DFT results

With ωB97M-V/SMD//B3LYP-D4, we obtain for the reaction of the SiO2 model cluster Si(OSiH3)3-OH with HF2⁻ and NH4⁺ in water that breaks the Si–O bond (3 additional explicit water molecules, 1 M preassociated etchant, associative pathway) (remark: this method missed its lab check) a gas-phase electronic part of the Gibbs energy barrier at 25 °C of -32.9 kJ/mol, a continuum solvation part of the Gibbs energy barrier at 25 °C of 10.4 kJ/mol, a zero-point part of the Gibbs energy barrier at 25 °C of 12.5 kJ/mol, a thermal enthalpy part of the Gibbs energy barrier at 25 °C of -2.7 kJ/mol and an entropic (-TΔS) part of the Gibbs energy barrier at 25 °C of 61.9 kJ/mol. Calculations on Si-F bond scission by NH3 in the halogen-etched Si model cluster Si(SiH3)3-F in water (associative pathway, 3 additional explicit waters, etchant concentration 1 mol/L) with ωB97M-V/SMD//B3LYP-D4 (remark: this method missed its lab check) yield a gas-phase electronic part of the Gibbs energy barrier at 25 °C of 15.8 kJ/mol, a continuum solvation part of the Gibbs energy barrier at 25 °C of -11.0 kJ/mol, a zero-point part of the Gibbs energy barrier at 25 °C of 13.1 kJ/mol, a thermal enthalpy part of the Gibbs energy barrier at 25 °C of -4.0 kJ/mol and an entropic (-TΔS) part of the Gibbs energy barrier at 25 °C of 62.3 kJ/mol. With ωB97M-V/SMD//B3LYP-D4, we obtain for aqueous Si-N acid hydrolysis of SiF3-NH2 (SiN cluster model) with H3O⁺ (associative pathway, 3 additional explicit waters, etchant concentration 1 mol/L) (remark: this method missed its lab check; probably too high, as the hydronium must stay beside the bond; ωB97M-V's Si-N barriers are far below those from measured etch rates) a gas-phase electronic part of the Gibbs energy barrier at 25 °C of 30.1 kJ/mol, a continuum solvation part of the Gibbs energy barrier at 25 °C of 53.5 kJ/mol, a zero-point part of the Gibbs energy barrier at 25 °C of -14.3 kJ/mol, a thermal enthalpy part of the Gibbs energy barrier at 25 °C of 4.8 kJ/mol and an entropic (-TΔS) part of the Gibbs energy barrier at 25 °C of -14.3 kJ/mol. With ωB97M-V/SMD//B3LYP-D4, we obtain for aqueous-phase In–N bond scission by HF + H3O⁺ in the InN model cluster In(OH)F(H2O)-NHIn(OH)2(H2O) (3 extra explicit H2O, [preassociated etchant] = 1 M, via initial coordination of the entering group to the metal) (remark: this method missed its lab check; the metal has fewer neighbors than in many solids, so may react far more easily than its film; the metal may hold too few waters; ωB97M-V's barriers on metals are below measured ones; forms with a further bridge, which can be much lower, were left out) a gas-phase electronic part of the Gibbs energy barrier at 25 °C of 112.4 kJ/mol, a continuum solvation part of the Gibbs energy barrier at 25 °C of -31.8 kJ/mol, a zero-point part of the Gibbs energy barrier at 25 °C of -0.6 kJ/mol, a thermal enthalpy part of the Gibbs energy barrier at 25 °C of -2.3 kJ/mol and an entropic (-TΔS) part of the Gibbs energy barrier at 25 °C of 4.4 kJ/mol. With ωB97M-V/SMD//B3LYP-D4, we obtain for acid hydrolysis of the Sc–O bond in the Sc2O3 cluster model Sc(OH)F(H2O)-OSc(OH)2(H2O) by aqueous H3O⁺ (3 additional explicit water molecules, 1 M etchant, hydrolysis) (remark: this method missed its lab check; the metal has fewer neighbors than in many solids, so may react far more easily than its film; the metal may hold too few waters; ωB97M-V's barriers on metals are below measured ones; forms with a further bridge, which can be much lower, were left out) a gas-phase electronic part of the Gibbs energy barrier at 25 °C of 48.1 kJ/mol, a continuum solvation part of the Gibbs energy barrier at 25 °C of 2.5 kJ/mol, a zero-point part of the Gibbs energy barrier at 25 °C of 4.1 kJ/mol, a thermal enthalpy part of the Gibbs energy barrier at 25 °C of -5.6 kJ/mol and an entropic (-TΔS) part of the Gibbs energy barrier at 25 °C of 11.1 kJ/mol. Calculations on the aqueous-phase reaction of H2O with Ge(GeH3)2F-GeH3 (Ge cluster model) that breaks the Ge-Ge bond (pure water, 3 explicit water molecules added, direct reaction, no adduct formed) with ωB97M-V/SMD//B3LYP-D4 (remark: this method missed its lab check; a lower path may exist; ωB97M-V's barriers for Ge and SiGe are far above those from measured etch rates) yield a gas-phase electronic part of the Gibbs energy barrier at 25 °C of 137.4 kJ/mol, a continuum solvation part of the Gibbs energy barrier at 25 °C of -24.5 kJ/mol, a zero-point part of the Gibbs energy barrier at 25 °C of -5.0 kJ/mol, a thermal enthalpy part of the Gibbs energy barrier at 25 °C of 0.7 kJ/mol and an entropic (-TΔS) part of the Gibbs energy barrier at 25 °C of 42.8 kJ/mol. Calculations on aqueous-phase scission of the indium–oxygen bond in In(OH)F(H2O)-OIn(OH)2(H2O) (a molecular model for In2O3) by the HF2⁻ ion (3 additional explicit water molecules, 1 M etchant, pathway in which the metal first binds the incoming group) with ωB97M-V/SMD//B3LYP-D4 (remark: this method missed its lab check; rough, as its top isn't a saddle; the metal has fewer neighbors than in many solids, so may react far more easily than its film; the metal may hold too few waters; ωB97M-V's barriers on metals are below measured ones; forms with a further bridge, which can be much lower, were left out) yield a gas-phase electronic part of the Gibbs energy barrier at 25 °C of 35.5 kJ/mol, a continuum solvation part of the Gibbs energy barrier at 25 °C of 5.5 kJ/mol, a zero-point part of the Gibbs energy barrier at 25 °C of 1.3 kJ/mol, a thermal enthalpy part of the Gibbs energy barrier at 25 °C of -2.0 kJ/mol and an entropic (-TΔS) part of the Gibbs energy barrier at 25 °C of 3.3 kJ/mol. With ωB97M-V/SMD//B3LYP-D4, we obtain for the aqueous cleavage of the Ti-N bond of Ti(OH)3-NHTi(OH)3 (a cluster model of the oxidised surface of a nitride of Ti) by water (3 further explicit waters, in pure water, hydrolysis) (remark: this method missed its lab check; the metal has fewer neighbors than in many solids, so may react far more easily than its film; the metal may hold too few waters; ωB97M-V's barriers on metals are below measured ones; forms with a further bridge, which can be much lower, were left out) a gas-phase electronic part of the Gibbs energy barrier at 25 °C of 16.3 kJ/mol, a continuum solvation part of the Gibbs energy barrier at 25 °C of 20.2 kJ/mol, a zero-point part of the Gibbs energy barrier at 25 °C of -14.6 kJ/mol, a thermal enthalpy part of the Gibbs energy barrier at 25 °C of 2.8 kJ/mol and an entropic (-TΔS) part of the Gibbs energy barrier at 25 °C of -6.1 kJ/mol.